Simulation summary

Calculations on a layer of O atoms adsorbed on the (010) surface of ScSi terminated by Sc (axes c < a < b, 10.3 O atoms/nm²) with r2SCAN+rVV10 on rescaled rev-vdW-DF2 geometries (remark: the same calculation in rev-vdW-DF2 missed its lab check on pure metals; metastable, as a structure with a displaced host atom lies lower) yield a mean E_ads per O from H2O(g) with release of H2(g), negative for exothermic adsorption of -1.78 eV.